Formula & Case & Functional & Remark & Result \\
\hline
amorphous InGaZnO4 & In atom (neighbours O at 2.09, 2.10, 2.14, 2.15 and 2.20 Å; nearest metal In at 3.23 Å; 2.67 Å from the defect) at interstitial H (charge 0; as H on metal; nearest metals Zn at 1.9 Å, In at 2.7 Å, Ga at 2.9 Å, Ga at 3.2 Å and In at 3.2 Å) & LAK on r2SCAN geometries & a learned potential made the glass; the structure isn't a minimum in HSE06; this form is never the stable one in HSE06 & s contribution to the local spin moment in the PAW sphere -0.003 electrons; p-orbital spin population in the atom's PAW sphere -0.002 electrons; d-projected spin population within the atomic PAW sphere 0.003 electrons \\
gas-phase oxidative-addition pathway from Pt(CH2CHCH2)2 + Si2H6 to Pt(CH2CHCH2)2(SiH3)2 & - & ωB97M-V//ωB97X-D3(BJ) & this method missed its lab check on transition metals' reaction enthalpies & molar reaction enthalpy ΔrH at T = 298 K -78.4 kJ/mol; Gibbs free energy of reaction at 100 °C and 1 bar -16.9 kJ/mol; Gibbs free energy of reaction at 200 °C and 1 bar -0.1 kJ/mol; Gibbs free energy of reaction at 300 °C and 1 bar 16.7 kJ/mol; Gibbs free energy of reaction at 400 °C and 1 bar 33.4 kJ/mol \\